Computed values

* Pt₂Cu₅Zn in Pbam, orthorhombic, V_Zn× defect, 32 atoms per supercell, pure elements as reference: r2SCAN formation energy 2.13 eV
* SrIr₄Zn₈ in C2/m, monoclinic, Ir_Zn× defect (next to 4 Ir and 6 Zn), 26 atoms per supercell, pure elements as reference: r2SCAN formation energy 0.65 eV
* La2Pt4ZnGa3 in P-4m2, neutral Pt vacancy (site 3 of 3), 30-atom cell, from the pure elements: WC (remark: doubtful: it includes the strain energy of another functional's geometry) formation energy 2.31 eV
* Hf₂Zr₃Sb₃ in P6₃/mcm, hexagonal, V_Zr× defect, 32 atoms per supercell, pure elements as reference: r2SCAN formation energy 1.01 eV
* TaW₄N₅ in P6̄m2, hexagonal, V_W× defect (site 1 of 2), 40 atoms per supercell, pure elements as reference: HSE06 (remark: doubtful: it includes the strain energy of another functional's geometry) formation energy -2.41 eV
* BaYIn₂ in P4/mmm, tetragonal, V_In× defect, 32 atoms per supercell, pure elements as reference: rev-vdW-DF2 (remark: doubtful: it includes the strain energy of another functional's geometry) formation energy 1.43 eV
* Al₅As₄Sb in Cm, monoclinic, V_As× defect (site 4 of 4), 50 atoms per supercell, pure elements as reference: PBEsol formation energy 3.80 eV
* ZrCo₃Si₂ in P6/mmm, hexagonal, Co_Zr× defect, 36 atoms per supercell, pure elements as reference: r2SCAN+rVV10 formation energy 3.74 eV
* Hf₂WSi₃C₆ in P3m1, trigonal, C_Si× defect (site 1 of 3), 36 atoms per supercell, pure elements as reference: HSE06 (remark: doubtful: it includes the strain energy of another functional's geometry) formation energy 5.15 eV
* BaAu₂GeSn in P4/nmm, tetragonal, V_Ba× defect, 30 atoms per supercell, pure elements as reference: PET-OMAD-S (machine-learned potential) formation energy 3.54 eV
* Ca₄PtBiO in I4mm, tetragonal, Ca_Bi× defect, 35 atoms per supercell, pure elements as reference: BEEF-vdW (remark: doubtful: it includes the strain energy of another functional's geometry) formation energy 4.40 eV
* ZrCu₆Ga₆ in C2/m, monoclinic, V_Ga× defect (site 1 of 3), 26 atoms per supercell, pure elements as reference: PET-OMat-S (machine-learned potential) formation energy 1.58 eV
* TaNbMo2 in Pmmm, neutral Ta-on-Mo antisite (next to 4 Mo and 4 Ta), 32-atom cell, from the pure elements: vdW-DF2 (remark: doubtful: it includes the strain energy of another functional's geometry) formation energy 0.34 eV
* La6Ge2Te3S in P-1, neutral La interstitial, 36-atom cell, from the pure elements: r2SCAN+SOC (remark: doubtful: it includes the strain energy of another functional's geometry) formation energy 3.52 eV
* Zr₃Ta₂WC₆ in P1, triclinic, V_Zr× defect (site 2 of 3), 36 atoms per supercell, pure elements as reference: PBEsol formation energy 6.18 eV
* SrCuTeO₆ in P312, trigonal, V_O× defect, 27 atoms per supercell, pure elements as reference: PBEsol formation energy 0.45 eV
* Ta₃NbC₂N₂ in P6̄m2, hexagonal, V_Nb× defect, 32 atoms per supercell, pure elements as reference: PBEsol formation energy 4.95 eV
* Ge₄Sb₂Te₇ in R3̄m, rhombohedral, Te_Sb× defect, 52 atoms per supercell, pure elements as reference: PET-MAD-S 1.6 (machine-learned potential) (remark: doubtful: it includes the strain energy of another functional's geometry) formation energy 1.01 eV
* Ba₂MgPtO₆ in Fm3̄m, cubic, V_Ba× defect, 30 atoms per supercell, pure elements as reference: r2SCAN formation energy 9.53 eV
* TiNbSn4 in I4/mcm, neutral Ti vacancy, 24-atom cell, from the pure elements: r2SCAN formation energy 1.59 eV
* Hf₂STe₃ in C2/m, monoclinic, Hf_Te× defect (site 2 of 3), 36 atoms per supercell, pure elements as reference: PET-MAD-S 1.6 (machine-learned potential) (remark: doubtful: it includes the strain energy of another functional's geometry) formation energy 4.38 eV
* La₂Pt₄Ga₃Al in P4̄m2, tetragonal, Pt_La× defect, 30 atoms per supercell, pure elements as reference: r2SCAN formation energy 3.40 eV
* VPt₅Ni₆ in Immm, orthorhombic, Va_Ni× defect (next to 4 Ni, 6 Pt and 2 V), 36 atoms per supercell, pure elements as reference: r2SCAN formation energy 1.00 eV
* In3AlPSb3 in Pmm2, neutral P interstitial, 32-atom cell, from the pure elements: r2SCAN formation energy 1.78 eV
* YSc2GaN4 in Pm, neutral N vacancy (next to 1 Ga, 1 Sc and 2 Y), 32-atom cell, from the pure elements: r2SCAN formation energy 3.59 eV
* In₁₂SnBi₃ in P4/mmm, tetragonal, V_In× defect (site 1 of 5), 32 atoms per supercell, pure elements as reference: r2SCAN (remark: doubtful: it relaxed to a cell whose proportions differ from the given one's by over 8%) formation energy 0.41 eV
* FeRh₂S₄ in I4₁/amd, tetragonal, V_Rh× defect, 28 atoms per supercell, pure elements as reference: mBEEF (remark: doubtful: it includes the strain energy of another functional's geometry) formation energy 1.46 eV
* La2AlGe2 in P4/mbm, neutral Ge vacancy, 30-atom cell, from the pure elements: LDA (remark: doubtful: it includes the strain energy of another functional's geometry) formation energy 1.93 eV
* TeS in P2₁2₁2₁, orthorhombic, V_S× defect (site 1 of 2), 32-atom simulation cell, S-rich chemical potentials: r2SCAN+D3(BJ) formation energy 0.43 eV
* InGa₅Al₂N₈ in P4̄m2, tetragonal, V_N× defect (next to 1 Al, 2 Ga and 1 In), 32 atoms per supercell, pure elements as reference: HSE06 (remark: doubtful: it includes the strain energy of another functional's geometry) formation energy 3.89 eV
* HfVMo₁₄ in Cmmm, orthorhombic, Va_Mo× defect (site 2 of 6), 32 atoms per supercell, pure elements as reference: r2SCAN+D3(BJ)-ATM formation energy 3.86 eV
* Pd₃Ni₂ in C2/c, monoclinic, Ni_Pd× defect (next to 6 Ni and 6 Pd), 30-atom simulation cell, Pd-rich chemical potentials: PET-OMat-S (machine-learned potential) formation energy 0.02 eV